First-principles data

| Formula | System | Method | Remark | Result |
|---|---|---|---|---|
| the reaction Mo(CH2CHCH2)4* + O* → Mo(CH2CHCH2)3(CH2CHCH)* + OH* on Mo(110) | - | optB88-vdW//rev-vdW-DF2 | the same calculation in rev-vdW-DF2 missed its lab check | reaction barrier referenced to the separately adsorbed reactants 1.28 eV |
| reaction AlCl* + H* → Al* + HCl* on Al-terminated θ-CuAl2(001) | - | rev-vdW-DF2 | this method missed its lab check; only an estimate, as no saddle converged; the top lies below the separated reactants or products | reaction barrier referenced to the separately adsorbed reactants 1.20 eV |
| reaction MoH2Cp2* + H* → MoH2(Cp)* + CpH* on Si-terminated tetragonal MoSi2(112) | - | r²SCAN+rVV10//rev-vdW-DF2 | the same calculation in rev-vdW-DF2 missed its lab check; the path may rise further; only an estimate, as no saddle converged; further bonds break past the saddle | reaction barrier referenced to the separately adsorbed reactants 1.91 eV |
| Langmuir–Hinshelwood step Al(CH3)2* + WCl5* → Al(CH3)2Cl* + WCl4* on W(110) | - | RPBE//rev-vdW-DF2 | close to its periodic image, so may depend on the cell's size; only an estimate, as no saddle converged; further bonds break past the saddle | reaction barrier referenced to the separately adsorbed reactants 0.31 eV |
| the reaction Ru(dmbd)(CO)3* + O* → Ru(dmbd)(CO)2* + CO2* on Ru(0001) precovered with 5.0 O per nm² | 1.59 nm² cell, dmbd: 2,3-dimethylbutadiene | RPBE//rev-vdW-DF2 | only an estimate, as no saddle converged | reaction barrier referenced to the separately adsorbed reactants 1.79 eV |
| the reaction RhCl(CO)2* + O* → RhCl(CO)* + CO2* on Rh(111) | - | optB88-vdW//rev-vdW-DF2 | the same calculation in rev-vdW-DF2 missed its lab check; the saddle is only one stage's, and another may be higher; a lower path, on which other bonds change too, may exist; DFT didn't follow the whole path | reaction barrier referenced to the separately adsorbed reactants 1.60 eV |
| the reaction Ir(CH2CHCH2)(CO)3* + H* → Ir(CO)3* + CH3CHCH2* on Ir(211) | - | r²SCAN+rVV10//rev-vdW-DF2 | the same calculation in rev-vdW-DF2 missed its lab check; a lower minimum lies just before the saddle; only an estimate, as no saddle converged | reaction barrier referenced to the separately adsorbed reactants 0.71 eV |
| reaction Ir(C2H4)2(Cp)* + H* → Ir(C2H4)2* + CpH* on Si-terminated IrSi(011) (axes b < a < c) | - | optB88-vdW//rev-vdW-DF2 | the same calculation in rev-vdW-DF2 missed its lab check; an adsorbed state has a lower form, perhaps behind a barrier; the path may rise further; only an estimate, as no saddle converged | reaction barrier referenced to the separately adsorbed reactants 1.09 eV |
| the reaction TaHCl4* + H* → TaCl4* + H2* on Al-terminated Al3Ta(110) | - | optB88-vdW//rev-vdW-DF2 | the same calculation in rev-vdW-DF2 missed its lab check; a lower minimum lies just before the saddle | reaction barrier referenced to the separately adsorbed reactants 1.00 eV |
| surface reaction CCHCHCHCHO(ads) + O(ads) → CCHCHCHCO(ads) + OH(ads) on Ni(111) | - | rev-vdW-DF2 | this method missed its lab check | reaction barrier referenced to the separately adsorbed reactants 1.47 eV |
| the reaction MoI4* + SiI3* → MoI3* + SiI4* on Si-terminated Mo5Si3(110) | - | RPBE//rev-vdW-DF2 | close to its periodic image, so may depend on the cell's size; the saddle is only one stage's, and another may be higher; DFT didn't follow the whole path | reaction barrier referenced to the separately adsorbed reactants 1.61 eV |
| step ZnI(ad) + H(ad) → HI(ad) + Zn(ad) on the Cu (111) facet | - | rev-vdW-DF2 | this method missed its lab check; a lower minimum lies just before the saddle; only an estimate, as no saddle converged | reaction barrier referenced to the separately adsorbed reactants 1.45 eV |
| the reaction MoO2(NH)Cl2* + H* → MoO2(NH)Cl* + HCl* on Mo/N-terminated β-Mo2N(001) | - | RPBE//rev-vdW-DF2 | only an estimate, as no saddle converged | reaction barrier referenced to the separately adsorbed reactants 1.91 eV |
| reaction TiI4* + SiCl3* → TiI3* + SiCl3I* on Si-terminated TiSi(210) (axes b < c < a) | - | r²SCAN+rVV10//rev-vdW-DF2 | the same calculation in rev-vdW-DF2 missed its lab check; close to its periodic image, so may depend on the cell's size; a lower path, on which other bonds change too, may exist; a much lower path may exist | reaction barrier referenced to the separately adsorbed reactants 2.41 eV |
| surface step Ru(CH3)Cl(CO)3* + H* ⟶ RuCl(CO)3* + CH4* on RuAl(100) terminated by Al | - | rev-vdW-DF2 | this method missed its lab check | reaction barrier referenced to the separately adsorbed reactants 0.99 eV |
| the reaction TiH(CH3)Cl2* + H* → Ti(CH3)Cl2* + H2* on Al-terminated γ-TiAl(110) | - | rev-vdW-DF2 | this method missed its lab check; the saddle is only one stage's, and another may be higher; DFT didn't follow the whole path | reaction barrier referenced to the separately adsorbed reactants 1.57 eV |
| surface step NH3* + O* → NH2* + OH* on the Co/Si-terminated (110) face of CoSi2 | - | r²SCAN+rVV10//rev-vdW-DF2 | the same calculation in rev-vdW-DF2 missed its lab check; the saddle has no imaginary mode on a rigid slab | reaction barrier referenced to the separately adsorbed reactants 0.73 eV |
| reaction TiF4* + Si* → TiF3* + SiF* on Si-terminated C54-TiSi2(111) precovered with 8.8 Si per nm² | 1.36 nm² surface supercell | optB88-vdW//rev-vdW-DF2 | the same calculation in rev-vdW-DF2 missed its lab check on clean surfaces' barriers; the barrier may be too low, as DFT didn't follow the whole path; DFT didn't follow the whole path | reaction barrier referenced to the separately adsorbed reactants 0.25 eV; reverse activation energy relative to the separately adsorbed products 0.37 eV |
| *TiCl4 + *AlH2 → *AlH2Cl + *TiCl3 on Al-terminated Al3Ti(110) | - | rev-vdW-DF2 | this method missed its lab check | reaction barrier referenced to the separately adsorbed reactants 0.38 eV |
| reaction Ni(iPr-amd)2* + H* → Ni(iPr-amd)* + HiPr-amd* on Ni-terminated δ-Ni2Si(100) (axes b < a < c) | HiPr-amd: N,N'-diisopropylacetamidine, iPr-amd: N,N'-diisopropylacetamidinate | rev-vdW-DF2 | this method missed its lab check; only an estimate, as no saddle converged | reaction barrier referenced to the separately adsorbed reactants 1.33 eV |
| surface step MoI4* + H* ⟶ MoI3* + HI* on Mo3Si(110) terminated by Si | - | rev-vdW-DF2 | this method missed its lab check; the barrier may be too low, as DFT didn't follow the whole path | reaction barrier referenced to the separately adsorbed reactants 1.56 eV |
| reaction Co(tmeda)Cl2* + SiI3* → Co(tmeda)Cl* + SiClI3* on Co/Si-terminated CoSi(100) | tmeda: tetramethylethylenediamine | RPBE//rev-vdW-DF2 | close to its periodic image, so may depend on the cell's size; the barrier may be too low, as DFT didn't follow the whole path; the barrier may be far too high, as the path may not begin at the reactant's lowest pose | reaction barrier referenced to the separately adsorbed reactants 1.45 eV |